DFT results

CuNb2CS2 (space group P3m1)
functional: r2SCAN with the coupling to phonons
Sommerfeld coefficient γ in r2SCAN, with any correction for spin-orbit coupling: 5.70 mJ/(mol K²)

MgMnFe (space group Amm2)
functional: r2SCAN meta-GGA
energy of formation: 0.1 eV per atom